First-principles data

Within DFT-r2SCAN, Sr2MgWO6 (I4/m) (remark: doubtful) is found to have a hole mass (harmonic mean over directions) of 1.868 m_e.

Within GW (G₀W₀@PBE), Sc2InAlN4 (P3m1) is found to have a theoretical band gap of 2.58 eV.